Computed values

Formula & Space group & System & Functional & Volume [Å³ per atom] \\
\hline
lithium platinum palladium antimonide (LiPt$_4$PdSb) & P4/mmm & - & optB86b-vdW & 16.6 \\
strontium iron selenide (SrFe$_2$Se$_4$) & I4/m & +0.8% biaxial strain in the (001) plane & PBEsol & 21.5 \\
cadmium mercury zinc selenide (Cd$_3$Hg$_2$ZnSe$_6$) & P3m1 & - & Stillinger-Weber (force field) & 26.9 \\
PtZn$_3$ intermetallic & I4/mmm & - & r²SCAN & 13.9 \\
ordered CeCoSn$_{0.5}$Ge$_{0.5}$H & P4mm & - & r²SCAN & 15.6 \\
yttrium nickel silicide (Y$_3$Ni$_4$Si$_4$) & Immm & - & r²SCAN+rVV10 & 15.8 \\
TaCu$_2$ intermetallic & I4/mmm & - & PBEsol & 13.5 \\
AlIn$_5$As$_2$P$_4$ & P1 & +0.5% biaxial strain in the (010) plane & r²SCAN & 25.8 \\
ordered Zr$_{1.5}$Ti$_{0.5}$CGa & P3m1 & - & PBEsol & 15.8 \\
calcium aluminum chromium fluoride (Ca$_2$AlCrF$_{10}$) & P$\bar{1}$ & at 6 GPa & r²SCAN & 11.6 \\
Mn$_3$Fe$_2$Ni intermetallic & I4/mmm & - & r²SCAN & 11.9 \\
ordered Pb$_2$ZnSe$_{1.5}$Te$_{1.5}$ & C2/m & - & PBEsol & 27.5 \\
Na$_3$TeF & Pm$\bar{3}$m & +0.5% biaxial strain in the (001) plane & HSE06 & 20.8 \\
TiNb intermetallic & Pmm2 & - & PBEsol & 16.9 \\
ordered Sn$_{0.5}$Ge$_{0.5}$Si$_2$C$_2$ & Cm & - & PBEsol & 13.0 \\
AlIn$_2$N$_2$As & Cm & - & r²SCAN & 16.9 \\